First-principles data

bcc Mo(110) under a thin melt-quenched Al2O3 layer, layer of 49 atoms per nm², mean of 2 samples, 112 Å² surface cell
functional: PBEsol + Boltzmann transport
remark: the same calculation in r2SCAN missed its lab check; a learned potential made the layer
drift-momentum loss fraction 1 − p on electron scattering (specular = 0): 0.647
dρ/d(1/t) per surface in the thick-film limit, averaged over transport directions: 6.63 μΩ cm nm
(ρ − ρ$_{bulk}$)·d per surface of a thick film, current parallel to [001]: 7.32 μΩ cm nm
(ρ − ρ$_{bulk}$)·d per surface of a thick film, current parallel to [1$\bar{1}$0]: 5.94 μΩ cm nm

W(100) (bcc) + 8.1 at./nm² C (random deposition + anneal), mean of 2 realizations, slab cross-section 161 Å²
functional: r2SCAN + Boltzmann transport
remark: this method missed its lab check; the bare face reconstructs in this cell
drift-momentum loss fraction 1 − p on electron scattering (specular = 0): 0.787
thickness-normalised excess resistivity Δρ·d for one surface of a thick film: 15.31 μΩ cm nm

Pd/Si-terminated Fe2P-type Pd2Si(0001) with one adsorbed N atom per cell, cut with its top layer 1.75 Å above the next (Pd/Si) layer, termination variant 1, 145 Å² surface cell
functional: LAK + Boltzmann transport
remark: the same calculation in r2SCAN missed its lab check on pure metals
drift-momentum loss fraction 1 − p on electron scattering (specular = 0): 0.498
thickness-normalised excess resistivity Δρ·d for one surface of a thick film: 23.97 μΩ cm nm
diffuse scattering cross section per defect: 63.8 Å²
Δ(ρt) relative to the clean surface, per defect per nm²: 30.71 μΩ cm nm

hcp Ru(11-21) with a flat, clean surface, (1×1) slab
functional: PBEsol + Boltzmann transport
remark: the same calculation in r2SCAN missed its lab check
drift-momentum loss fraction 1 − p on electron scattering (specular = 0): 0.652
dρ/d(1/t) per surface in the thick-film limit, averaged over transport directions: 5.66 μΩ cm nm
(ρ − ρ$_{bulk}$)·d per surface of a thick film, current parallel to [1$\bar{1}$00]: 7.33 μΩ cm nm
(ρ − ρ$_{bulk}$)·d per surface of a thick film, current parallel to [11$\bar{2}$$\bar{6}$]: 3.98 μΩ cm nm
diffuse scattering fraction 1 - p before relaxation (0 for specular scattering): 0.628
resistivity size-effect coefficient per surface, Δρ × t, thick-film limit, diffuse limit (p = 0): 8.69 μΩ cm nm

fcc Cu(110) slab with one F adsorbate atom per surface supercell, surface cell area 108 Å²
functional: LAK + Boltzmann transport
remark: the same calculation in r2SCAN missed its lab check
drift-momentum loss fraction 1 − p on electron scattering (specular = 0): 0.193
dρ/d(1/t) per surface in the thick-film limit, averaged over transport directions: 2.55 μΩ cm nm
(ρ − ρ$_{bulk}$)·d per surface of a thick film, current parallel to [1$\bar{1}$0]: 1.78 μΩ cm nm
(ρ − ρ$_{bulk}$)·d per surface of a thick film, current parallel to [001]: 3.33 μΩ cm nm
diffuse scattering cross section per defect: 9.0 Å²
Δ(ρt) relative to the clean surface, per defect per nm²: 1.19 μΩ cm nm

Pmmn Cu3Al(100) with 16.3 O atoms per nm², deposited at random and annealed, mean of 2 samples, 92 Å² surface cell, with the a axis shorter than b
functional: r2SCAN + Boltzmann transport
remark: this method missed its lab check on pure metals
drift-momentum loss fraction 1 − p on electron scattering (specular = 0): 0.772
dρ/d(1/t) per surface in the thick-film limit, averaged over transport directions: 12.91 μΩ cm nm
(ρ − ρ$_{bulk}$)·d per surface of a thick film, current parallel to [001]: 12.30 μΩ cm nm
(ρ − ρ$_{bulk}$)·d per surface of a thick film, current parallel to [010]: 13.53 μΩ cm nm

CsCl-type RuAl with a smooth, uncontaminated (110) surface, (1×1) slab
functional: r2SCAN + Boltzmann transport
remark: this method missed its lab check on pure metals
drift-momentum loss fraction 1 − p on electron scattering (specular = 0): 0.417
dρ/d(1/t) per surface in the thick-film limit, averaged over transport directions: 4.55 μΩ cm nm
(ρ − ρ$_{bulk}$)·d per surface of a thick film, current parallel to [001]: 0.53 μΩ cm nm
(ρ − ρ$_{bulk}$)·d per surface of a thick film, current parallel to [1$\bar{1}$0]: 8.55 μΩ cm nm
diffuse scattering fraction 1 - p before relaxation (0 for specular scattering): 0.420
resistivity size-effect coefficient per surface, Δρ × t, thick-film limit, diffuse limit (p = 0): 10.91 μΩ cm nm

CsCl-type NiAl(110) under a thin melt-quenched SiO2 layer deposited with about 4 extra O atoms per nm², overlayer of 43 atoms/nm², configurational average (n = 2), 93 Å² surface supercell
functional: r2SCAN + Boltzmann transport
remark: this method missed its lab check on pure metals; a learned potential made the layer
drift-momentum loss fraction 1 − p on electron scattering (specular = 0): 0.798
dρ/d(1/t) per surface in the thick-film limit, averaged over transport directions: 11.05 μΩ cm nm
(ρ − ρ$_{bulk}$)·d per surface of a thick film, current parallel to [001]: 8.27 μΩ cm nm
(ρ − ρ$_{bulk}$)·d per surface of a thick film, current parallel to [1$\bar{1}$0]: 13.83 μΩ cm nm

Si-terminated fluorite CoSi2(111) with a flat, clean surface, cut with its top layer 0.77 Å above the next (Co) layer, primitive surface cell
functional: LAK + Boltzmann transport
remark: the same calculation in r2SCAN missed its lab check on pure metals
drift-momentum loss fraction 1 − p on electron scattering (specular = 0): 0.293
thickness-normalised excess resistivity Δρ·d for one surface of a thick film: 5.57 μΩ cm nm
diffuse scattering fraction 1 - p before relaxation (0 for specular scattering): 0.297
resistivity size-effect coefficient per surface, Δρ × t, thick-film limit, diffuse limit (p = 0): 19.05 μΩ cm nm

D513 Cu2Al3(11-20) with a flat, clean surface, surface cell area 142 Å²
functional: r2SCAN + Boltzmann transport
remark: this method missed its lab check on pure metals
drift-momentum loss fraction 1 − p on electron scattering (specular = 0): 0.306
dρ/d(1/t) per surface in the thick-film limit, averaged over transport directions: 8.70 μΩ cm nm
(ρ − ρ$_{bulk}$)·d per surface of a thick film, current parallel to [0001]: 11.88 μΩ cm nm
(ρ − ρ$_{bulk}$)·d per surface of a thick film, current parallel to [1$\bar{1}$00]: 5.47 μΩ cm nm
diffuse scattering fraction 1 - p before relaxation (0 for specular scattering): 0.280
resistivity size-effect coefficient per surface, Δρ × t, thick-film limit, diffuse limit (p = 0): 28.42 μΩ cm nm

Al-terminated L10 TiAl(110) with a flat, clean surface, (1×1) slab
functional: LAK + Boltzmann transport
remark: the same calculation in r2SCAN missed its lab check on pure metals
drift-momentum loss fraction 1 − p on electron scattering (specular = 0): 0.063
dρ/d(1/t) per surface in the thick-film limit, averaged over transport directions: 1.03 μΩ cm nm
(ρ − ρ$_{bulk}$)·d per surface of a thick film, current parallel to [1$\bar{1}$0]: 1.49 μΩ cm nm
(ρ − ρ$_{bulk}$)·d per surface of a thick film, current parallel to [001]: 0.56 μΩ cm nm
diffuse scattering fraction 1 - p before relaxation (0 for specular scattering): 0.085
resistivity size-effect coefficient per surface, Δρ × t, thick-film limit, diffuse limit (p = 0): 16.39 μΩ cm nm

ideal flat Al-terminated Al$_5$Mo(10$\bar{1}$1) surface of the R$\bar{3}$c phase, free of adsorbates, cut with its top layer 0.32 Å above the next (Al) layer, termination variant 1, primitive surface cell
functional: r2SCAN + Boltzmann transport
remark: this method missed its lab check on pure metals
drift-momentum loss fraction 1 − p on electron scattering (specular = 0): 0.906
dρ/d(1/t) per surface in the thick-film limit, averaged over transport directions: 36.99 μΩ cm nm
(ρ − ρ$_{bulk}$)·d per surface of a thick film, current parallel to [1$\bar{2}$10]: 34.34 μΩ cm nm
(ρ − ρ$_{bulk}$)·d per surface of a thick film, current parallel to [10$\bar{1}$$\bar{2}$]: 39.61 μΩ cm nm
diffuse scattering fraction 1 - p before relaxation (0 for specular scattering): 0.800
resistivity size-effect coefficient per surface, Δρ × t, thick-film limit, diffuse limit (p = 0): 40.81 μΩ cm nm

fcc iridium (111) surface with 7.8 nitrogen atoms per square nanometer, deposited at random sites and annealed, mean of 2 realizations, slab cross-section 102 Å²
functional: r2SCAN + Boltzmann transport
remark: this method missed its lab check
drift-momentum loss fraction 1 − p on electron scattering (specular = 0): 0.839
thickness-normalised excess resistivity Δρ·d for one surface of a thick film: 4.92 μΩ cm nm

thin melt-and-quench Al$_2$O$_3$ overlayer on the (100) surface of bcc W, overlayer of 50 atoms/nm², configurational average (n = 2), 161 Å² surface supercell
functional: LAK + Boltzmann transport
remark: the same calculation in r2SCAN missed its lab check; a learned potential made the layer; the bare face reconstructs in this cell
drift-momentum loss fraction 1 − p on electron scattering (specular = 0): 0.838
thickness-normalised excess resistivity Δρ·d for one surface of a thick film: 19.22 μΩ cm nm

Al-terminated CsCl-type NiAl(111) roughened by a half-monolayer strip of its own atoms between two straight steps, steps about 14.0 Å apart, 114 Å² surface cell
functional: PBEsol + Boltzmann transport
remark: the same calculation in r2SCAN missed its lab check on pure metals
drift-momentum loss fraction 1 − p on electron scattering (specular = 0): 0.769
dρ/d(1/t) per surface in the thick-film limit, averaged over transport directions: 12.03 μΩ cm nm
thick-film resistivity increase times thickness per surface for current along [10$\bar{1}$], parallel to the steps: 9.93 μΩ cm nm
Δρ$_⊥$·t per surface in the large-thickness limit (current across the steps, along [1$\bar{2}$1]): 14.15 μΩ cm nm

D022 Al3Ti(112) with a flat, clean surface, (1×1) slab
functional: PBEsol + Boltzmann transport
remark: the same calculation in r2SCAN missed its lab check on pure metals
drift-momentum loss fraction 1 − p on electron scattering (specular = 0): 0.701
dρ/d(1/t) per surface in the thick-film limit, averaged over transport directions: 17.68 μΩ cm nm
(ρ − ρ$_{bulk}$)·d per surface of a thick film, current parallel to [11$\bar{1}$]: 18.19 μΩ cm nm
(ρ − ρ$_{bulk}$)·d per surface of a thick film, current parallel to [1$\bar{1}$0]: 17.10 μΩ cm nm
diffuse scattering fraction 1 - p before relaxation (0 for specular scattering): 0.683
resistivity size-effect coefficient per surface, Δρ × t, thick-film limit, diffuse limit (p = 0): 25.22 μΩ cm nm